DFT results

formula, symmetry, system, theory, result
Ba3LaO4, "C2/m, #12", "(010) surface, 9.4-Å-thick slab", r2SCAN+D3(BJ)-ATM, workfunction 2.52 eV
BaPtIn3, "P4/nmm, #129", "(100) surface, 7.2-Å-thick slab", HSE12s, workfunction 3.68 eV
Sc2AsSb, P4/mmm, -, PET-OMat-S (machine-learned potential), lowest optical phonon frequency at Γ (imaginary shown as negative) 81.18 1/cm
HfTiGe, "P31m, #157", -, DFT (r2SCAN), lattice parameter along the a axis 7.048 Å; cell parameter along the c axis 3.695 Å
Mg2Pt5P2, P4/mmm, -, DFT (r2SCAN), volume 15.4 A^3/atom
Ir2Si, "Pnma, #62", "Cu on the Si site (Cu_Si), 12.5% Cu-doped", DFT (PBEsol), DOS near EF (about ±0.4 eV) 0.532 states/eV per atom
La6ZnIn5, "Cmmm, #65", -, PET-OMat-S (machine-learned potential), volume 30.5 A^3/atom
Al2O3 (alumina), "C2/c, #15", "(010) surface, 11.5-Å-thick slab", optPBE-vdW, valence band maximum below the vacuum level 7.27 eV